We ran r2SCAN+rVV10 on C10H18CuN2O8 (space group P21/c) and found that its electrons per atom (filled shells, N 2p) is 2.9, its band centre from the valence band top (filled shells, N 2p) is -4.80 eV, its electrons per atom (filled shells, H 1s) is 0.6, its band centre from the valence band top (filled shells, H 1s) is -6.07 eV, its electrons per atom (filled shells, Cu 3d) is 9.2 and its band centre from the valence band top (filled shells, Cu 3d) is -2.08 eV.
When In7GaBi4 (space group C2/m) is calculated with r2SCAN+rVV10, the electrons per atom (filled shells, In 5s) is 1.3, the band centre from the Fermi level (filled shells, In 5s) is -4.86 eV, the electrons per atom (filled shells, In 5p) is 1.7, the electrons per atom (filled shells, Ga 4s) is 1.3, the band centre from the Fermi level (filled shells, Ga 4s) is -6.10 eV and the electrons per atom (filled shells, Ga 4p) is 1.9.
When MnPd8Te2 (space group C2/m) is calculated with DFT (r2SCAN), the electrons per atom (filled shells, Te 5p) is 3.9 and the band centre from the Fermi level (filled shells, Te 5p) is -4.79 eV.
We ran DFT (r2SCAN) on NdCo2In intermetallic (space group No. 51) and found that its electrons per atom (filled shells, Nd 5d) is 2.4, its band centre from the Fermi level (filled shells, Nd 5d) is -2.31 eV, its electrons per atom (filled shells, Co 3d) is 7.7, its band centre from the Fermi level (filled shells, Co 3d) is -2.83 eV, its electrons per atom (filled shells, In 5s) is 1.2 and its band centre from the Fermi level (filled shells, In 5s) is -6.01 eV.
We ran DFT (r2SCAN) on LaTiPd6 (space group P4/mmm) and found that its electrons per atom (filled shells, La 5d) is 2.3, its band centre from the Fermi level (filled shells, La 5d) is -3.08 eV, its electrons per atom (filled shells, La 4f) is 0.3, its band centre from the Fermi level (filled shells, La 4f) is -2.69 eV, its electrons per atom (filled shells, Ti 3d) is 2.6 and its band centre from the Fermi level (filled shells, Ti 3d) is -2.67 eV.
We ran DFT (r2SCAN) on spinel CuCrTiS4 (space group No. 74) and found that its electrons per atom (filled shells, S 3p) is 4.7 and its band centre from the Fermi level (filled shells, S 3p) is -3.75 eV.
We ran r2SCAN+rVV10 on Pb2ScAlSe5 (lead scandium aluminum selenide) (space group No. 36) and found that its electrons per atom (filled shells, Pb 6s) is 1.9, its band centre from the valence band top (filled shells, Pb 6s) is -7.26 eV, its electrons per atom (filled shells, Pb 6p) is 1.5, its electrons per atom (filled shells, Sc 3d) is 1.6, its electrons per atom (filled shells, Al 3p) is 1.7 and its electrons per atom (filled shells, Se 4p) is 4.6.
We ran DFT (r2SCAN) on CaNi6Ga6 intermetallic (space group No. 71) and found that its electrons per atom (filled shells, Ni 3d) is 8.9, its band centre from the Fermi level (filled shells, Ni 3d) is -2.07 eV, its electrons per atom (filled shells, Ga 4s) is 1.2, its band centre from the Fermi level (filled shells, Ga 4s) is -6.66 eV, its electrons per atom (filled shells, Ga 4p) is 2.4 and its band centre from the Fermi level (filled shells, Ga 4p) is -3.83 eV.
When C12H12Cl2N4O4Pd (space group No. 9) is calculated with r2SCAN+rVV10, the electrons per atom (filled shells, Pd 4d) is 8.8, the band centre from the valence band top (filled shells, Pd 4d) is -1.34 eV, the electrons per atom (filled shells, C 2p) is 2.7, the band centre from the valence band top (filled shells, C 2p) is -4.69 eV, the electrons per atom (filled shells, O 2p) is 4.4 and the band centre from the valence band top (filled shells, O 2p) is -3.44 eV.
When CsTl2LaF6 (cesium thallium lanthanum fluoride) (space group No. 146) is calculated with DFT (r2SCAN), the electrons per atom (filled shells, Cs 5p) is 5.9, the band centre from the valence band top (filled shells, Cs 5p) is -5.73 eV, the electrons per atom (filled shells, Tl 6s) is 1.9, the band centre from the valence band top (filled shells, Tl 6s) is -1.99 eV, the electrons per atom (filled shells, Tl 6p) is 0.4 and the band centre from the valence band top (filled shells, Tl 6p) is -2.40 eV.
When Nb4InC3 (niobium indium carbide) (space group No. 194) is calculated with DFT (r2SCAN), the electrons per atom (filled shells, Nb 4d) is 4.0, the band centre from the Fermi level (filled shells, Nb 4d) is -3.84 eV, the electrons per atom (filled shells, In 5s) is 1.1, the band centre from the Fermi level (filled shells, In 5s) is -6.17 eV, the electrons per atom (filled shells, In 5p) is 2.1 and the band centre from the Fermi level (filled shells, In 5p) is -3.50 eV.
We ran r2SCAN+rVV10 on YPu3Te4 (yttrium plutonium telluride) (space group No. 65) and found that its electrons per atom (filled shells, Te 5p) is 4.2 and its band centre from the Fermi level (filled shells, Te 5p) is -4.01 eV.
When C9H13ClN2O6 (space group P21) is calculated with r2SCAN+rVV10, the electrons per atom (filled shells, N 2p) is 2.9, the band centre from the valence band top (filled shells, N 2p) is -7.13 eV, the electrons per atom (filled shells, Cl 3p) is 5.7 and the band centre from the valence band top (filled shells, Cl 3p) is -0.51 eV.
We ran r2SCAN+rVV10 on ordered Hg0.4Cd0.4Zn0.2Se (space group No. 119) and found that its electrons per atom (filled shells, Hg 5d) is 10, its band centre from the valence band top (filled shells, Hg 5d) is -6.52 eV, its electrons per atom (filled shells, Cd 4d) is 10, its band centre from the valence band top (filled shells, Cd 4d) is -8.18 eV, its electrons per atom (filled shells, Zn 3d) is 10 and its band centre from the valence band top (filled shells, Zn 3d) is -6.64 eV.
When La2MoO6 (lanthanum molybdenum oxide) (space group No. 142) is calculated with DFT (r2SCAN), the electrons per atom (filled shells, O 2p) is 4.7 and the band centre from the valence band top (filled shells, O 2p) is -2.14 eV.
We ran DFT (r2SCAN) on La2IrGa3 intermetallic (space group No. 8) and found that its electrons per atom (filled shells, La 5d) is 2.1, its band centre from the Fermi level (filled shells, La 5d) is -2.33 eV, its electrons per atom (filled shells, La 4f) is 0.2, its band centre from the Fermi level (filled shells, La 4f) is -1.54 eV, its electrons per atom (filled shells, Ir 5d) is 8.0 and its band centre from the Fermi level (filled shells, Ir 5d) is -2.52 eV.
When Y3Mg3Rh2Au intermetallic (space group No. 189) is calculated with DFT (r2SCAN), the electrons per atom (filled shells, Y 4d) is 2.2, the band centre from the Fermi level (filled shells, Y 4d) is -2.11 eV, the electrons per atom (filled shells, Rh 4d) is 8.6, the band centre from the Fermi level (filled shells, Rh 4d) is -2.32 eV, the electrons per atom (filled shells, Au 5d) is 9.7 and the band centre from the Fermi level (filled shells, Au 5d) is -5.46 eV.
We ran DFT (r2SCAN) on Hf3VMn8 intermetallic (space group No. 156) and found that its electrons per atom (filled shells, Hf 5d) is 3.3, its band centre from the Fermi level (filled shells, Hf 5d) is -2.01 eV, its electrons per atom (filled shells, V 3d) is 3.8, its band centre from the Fermi level (filled shells, V 3d) is -1.48 eV, its electrons per atom (filled shells, Mn 3d) is 5.7 and its band centre from the Fermi level (filled shells, Mn 3d) is -2.85 eV.
We ran DFT (r2SCAN) on RuSiP3O11 (space group No. 167) and found that its electrons per atom (filled shells, Ru 4d) is 6.2, its band centre from the valence band top (filled shells, Ru 4d) is -2.28 eV, its electrons per atom (filled shells, Si 3p) is 0.8, its band centre from the valence band top (filled shells, Si 3p) is -8.64 eV, its electrons per atom (filled shells, P 3p) is 1.0 and its band centre from the valence band top (filled shells, P 3p) is -7.85 eV.
When Mg14CuBi intermetallic (space group No. 187) is calculated with DFT (r2SCAN), the electrons per atom (filled shells, Cu 3d) is 9.9, the band centre from the Fermi level (filled shells, Cu 3d) is -2.82 eV, the electrons per atom (filled shells, Bi 6s) is 2.0, the band centre from the Fermi level (filled shells, Bi 6s) is -11.54 eV, the electrons per atom (filled shells, Bi 6p) is 4.6 and the band centre from the Fermi level (filled shells, Bi 6p) is -3.45 eV.
When Sc4Ti2N3S3 (space group No. 15) is calculated with DFT (r2SCAN), the electrons per atom (filled shells, S 3p) is 4.7 and the band centre from the Fermi level (filled shells, S 3p) is -4.72 eV.
When HfCo2Ni intermetallic (space group No. 123) is calculated with DFT (r2SCAN), the electrons per atom (filled shells, Hf 5d) is 3.3, the band centre from the Fermi level (filled shells, Hf 5d) is -3.15 eV, the electrons per atom (filled shells, Co 3d) is 7.8, the band centre from the Fermi level (filled shells, Co 3d) is -2.24 eV, the electrons per atom (filled shells, Ni 3d) is 8.8 and the band centre from the Fermi level (filled shells, Ni 3d) is -2.22 eV.
We ran DFT (r2SCAN) on Ba3Co2Sn7 intermetallic (space group No. 65) and found that its electrons per atom (filled shells, Sn 5p) is 3.0 and its band centre from the Fermi level (filled shells, Sn 5p) is -2.18 eV.
When K4Ge(P2S6)2 (space group No. 15) is calculated with r2SCAN+rVV10, the electrons per atom (filled shells, K 3p) is 6.0, the band centre from the valence band top (filled shells, K 3p) is -12.69 eV, the electrons per atom (filled shells, Ge 4s) is 1.2, the band centre from the valence band top (filled shells, Ge 4s) is -10.35 eV, the electrons per atom (filled shells, Ge 4p) is 2.2 and the electrons per atom (filled shells, P 3p) is 2.9.